First-principles data

InGaZnO4 quenched into the amorphous state at 3 K ps⁻¹, O atom (bonded to 3 Ga and 1 Zn; 3.21 Å from the defect) at an O vacancy (charge 0; the missing O was bonded to 1 Ga and 3 Zn; nearest metals Ga at 1.6 Å, Zn at 1.8 Å, Zn at 1.8 Å, Zn at 3.1 Å and Ga at 3.4 Å) by LAK on r2SCAN geometries (remark: such values missed their lab check; a learned potential made the glass) => quadrupole coupling C_Q of ¹⁷O -3.65 MHz